Calculated properties

1. CrMn4B3 in I4/mcm: r²SCAN crystal density 6.79 g/cm3, decomposition energy ΔEd (compound minus competing phases) 62 meV per atom, atomization energy per atom 4.66 eV atom⁻¹, D(EF) 0.52 per eV per atom
2. Cu4SnTe4 in P63mc: r²SCAN+rVV10 crystal density 6.42 g/cm3, decomposition energy ΔEd (compound minus competing phases) 58 meV per atom, atomization energy per atom 3.41 eV atom⁻¹, D(EF) 0.22 per eV per atom
3. Hf2WO7 in P1: r²SCAN+rVV10 crystal density 9.14 g/cm3
4. Ta4Ge in P2: r²SCAN crystal density 14.94 g/cm3, decomposition energy ΔEd (compound minus competing phases) 121 meV per atom, atomization energy per atom 7.29 eV atom⁻¹, D(EF) 0.61 per eV per atom
5. SnRu2Se4 in P1: r²SCAN+rVV10 crystal density 7.78 g/cm3, decomposition energy ΔEd (compound minus competing phases) 80 meV per atom, atomization energy per atom 4.37 eV atom⁻¹, D(EF) 0.09 per eV per atom
6. B3 titanium(III) nitride: r²SCAN crystal density 4.29 g/cm3, decomposition energy ΔEd (compound minus competing phases) 311 meV per atom, atomization energy per atom 6.37 eV atom⁻¹, D(EF) 0.39 per eV per atom; vs experiment: TiN (cubic (fcc), Fm-3m): density = 5.4 g/cm³; TiN (cubic, Fm-3m): cohesive energy = 6.63 eV per atom (atomization energy from thermochemical data at 298 K)
7. Ti2GeO2 in C2/m: GGA-PBEsol crystal density 5.51 g/cm3, D(EF) 0.45 per eV per atom
8. clinopyroxene zinc metasilicate in C2/c: r²SCAN crystal density 4.24 g/cm3, decomposition energy ΔEd (compound minus competing phases) 28 meV per atom, atomization energy per atom 5.40 eV atom⁻¹; vs experiment: ZnSiO3 (ilmenite, R-3): density = 5.253 g/cm³ (X-ray density, powder X-ray diffraction)
9. LiB2C5N in Imm2: r²SCAN crystal density 2.01 g/cm3, decomposition energy ΔEd (compound minus competing phases) 65 meV per atom, atomization energy per atom 6.70 eV atom⁻¹
10. Ca3RuO5 in Cc: r²SCAN crystal density 4.22 g/cm3, decomposition energy ΔEd (compound minus competing phases) 57 meV per atom, atomization energy per atom 5.50 eV atom⁻¹
11. Ru2SiO7 in C222_1: r²SCAN+rVV10 crystal density 5.09 g/cm3, atomization energy per atom 5.42 eV atom⁻¹
12. BiCu(CO3)2 in P2_1: r²SCAN+rVV10 crystal density 5.30 g/cm3, decomposition energy ΔEd (compound minus competing phases) 37 meV per atom, atomization energy per atom 5.20 eV atom⁻¹